Formula  Symmetry  Theory  Remark  Result
monoclinic Na<sub>2</sub>Mg(H<sub>2</sub>P<sub>2</sub>O<sub>7</sub>)<sub>2</sub>·4H<sub>2</sub>O  P2<sub>1</sub>/m, No. 11  r²SCAN+rVV10  -  m<sub>e</sub>* (10° from [001]) 0.52 mₑ; electron effective mass at 10° from the normal to the bc plane 0.53 mₑ; conduction-band effective mass along b 0.55 mₑ
HfRuSi  P-62m  r2SCAN meta-GGA  metallic, and in good metals electrons carry most of the heat  Pugh ratio (K/G) 1.84; speed of sound (longitudinal) 5.79 km s⁻¹; transverse speed of sound 3.25 km s⁻¹; average sound speed v<sub>avg</sub> 3.62 km s⁻¹; Θ<sub>D</sub> 432 K; κ<sub>min</sub> 1.1 W/m-K